DFT results

Zr₂TiBi [Cmcm] by SOGGA11 (remark: doubtful: it relaxed to a cell whose proportions differ from the given one's by over 8%) -> N(E) within ~0.2 eV of E_F 1.183 states/eV per atom
CdMn2SSe2 [Imm2], on the lattice of CdZn2SSe2 by PBEsol -> N(E) within ~0.2 eV of E_F 0.229 states/eV per atom, spin polarization near E_F -40.06 %, largest atomic spin magnetic moment 4.229 μ_B
CaCoPdGe₂ [I-4m2] by r2SCAN -> N(E) within ~0.2 eV of E_F 0.459 states/eV per atom, spin polarization near E_F 4.46 %, Hill-averaged shear modulus G_H 47.52 GPa, Young's modulus (Voigt–Reuss–Hill average) 122.0 GPa, elastic modulus C11 162.4 GPa, elastic modulus C12 40.51 GPa
MoAlO2 [R-3m] by TASK -> N(E) within ~0.2 eV of E_F 0.250 states/eV per atom, mean Fermi speed 6.909 10⁵ m/s
Ge3S2Te4 [P3m1] by r2SCAN+D3(BJ) -> N(E) within ~0.2 eV of E_F 0.606 states/eV per atom
Hf₂TaGe₂ [P4/mbm] by TPSS -> N(E) within ~0.2 eV of E_F 0.384 states/eV per atom
A15 trichromium silicide by r2SCAN-L -> N(E) within ~0.2 eV of E_F 0.694 states/eV per atom
Au₃In₂ [Fddd] by MS2 -> N(E) within ~0.2 eV of E_F 0.306 states/eV per atom